Compound, Space group, Functional, Result
orthorhombic Zr-Co-Ni compound Zr2CoNi, "Amm2, orthorhombic", DFT (r2SCAN), elongation of the Wulff polyhedron 1.07; equilibrium morphology flatness 1.06; area-averaged γ of the equilibrium crystal shape (ECS) 1.86 J/m²; nanoparticle formation energy (size 5 nm) -0.091 eV per atom
hexagonal Hf-Sn compound Hf2Sn, "P63/mmc, hexagonal", DFT (r2SCAN), elongation of the Wulff polyhedron 1.13; equilibrium morphology flatness 1; percentage area of the main crystallographic form in the equilibrium habit 55 %; area-averaged γ of the equilibrium crystal shape (ECS) 1.479 J/m²; nanoparticle formation energy (size 5 nm) -0.065 eV per atom; degree of sphericity of the equilibrium crystal habit 0.93
orthorhombic Mn-Fe-Ga compound Mn2Fe3Ga3, "Pmmm, orthorhombic", DFT (r2SCAN), elongation of the Wulff polyhedron 1.081; equilibrium morphology flatness 1.18; area-averaged γ of the equilibrium crystal shape (ECS) 1.52 J/m²; nanoparticle formation energy (size 5 nm) 0.026 eV per atom; degree of sphericity of the equilibrium crystal habit 0.92
Ba11In6O3, I4/mcm, r2SCAN+rVV10, elongation of the Wulff polyhedron 1; equilibrium morphology flatness 1.07; percentage area of the main crystallographic form in the equilibrium habit 22 %; area-averaged γ of the equilibrium crystal shape (ECS) 0.674 J/m²; nanoparticle formation energy (size 5 nm) -1.074 eV per atom; degree of sphericity of the equilibrium crystal habit 0.97